Simulation summary

When Ba12MgIn7 (R-3) is calculated with r2SCAN meta-GGA, the electrons per atom (filled shells, Ba 5p) is 6.0, the band centre from the Fermi level (filled shells, Ba 5p) is -14.54 eV, the electrons per atom (filled shells, In 5s) is 1.6, the band centre from the Fermi level (filled shells, In 5s) is -4.97 eV, the electrons per atom (filled shells, In 5p) is 3.1 and the band centre from the Fermi level (filled shells, In 5p) is -1.13 eV. We ran r²SCAN+U on CuNi₂(PO₄)₂ (P-1) and found that its electrons per atom (filled shells, Cu 3d) is 9.2, its band centre from the valence band top (filled shells, Cu 3d) is -3.40 eV, its electrons per atom (filled shells, Ni 3d) is 8.2, its band centre from the valence band top (filled shells, Ni 3d) is -2.48 eV, its electrons per atom (filled shells, P 3p) is 1.0 and its band centre from the valence band top (filled shells, P 3p) is -5.44 eV. When RbC₄O₃SF₉ (P2₁/c) is calculated with r²SCAN+rVV10, the electrons per atom (filled shells, Rb 4p) is 6.0, the band centre from the valence band top (filled shells, Rb 4p) is -8.04 eV, the electrons per atom (filled shells, C 2p) is 1.7, the band centre from the valence band top (filled shells, C 2p) is -7.65 eV, the electrons per atom (filled shells, O 2p) is 4.9 and the band centre from the valence band top (filled shells, O 2p) is -2.50 eV. We ran r²SCAN+rVV10 on Rb₂TeSe₄ (C2/m) and found that its electrons per atom (filled shells, Rb 4p) is 6.0, its band centre from the valence band top (filled shells, Rb 4p) is -10.89 eV, its electrons per atom (filled shells, Te 5s) is 1.9, its band centre from the valence band top (filled shells, Te 5s) is -10.72 eV, its electrons per atom (filled shells, Te 5p) is 3.8 and its band centre from the valence band top (filled shells, Te 5p) is -2.77 eV.